Calculated properties

[r2SCAN meta-GGA] a-InGaZnO4 (low density, 5.24 g/cc), O atom (bonded to 2 Ga and 1 Zn; 2.94 Å from the defect) at an O vacancy holding one H (charge +1; as H on metal; the missing O was bonded to 2 Ga and 2 Zn; nearest metals Ga at 1.8 Å, Ga at 1.9 Å, Zn at 2.6 Å, Zn at 3.3 Å and Zn at 3.6 Å) (remark: not checked against measurements; a learned potential made the glass; without the cell's charged background, about 0.2 eV higher per unit of positive charge; with the core hole its sign may differ): O 1s binding energy shift without final-state effects, relative to the O average in the defect-free film = 0.61 eV, initial-state O 1s core-level shift (CLS) from the same atom's binding energy in the pristine structure = 0.22 eV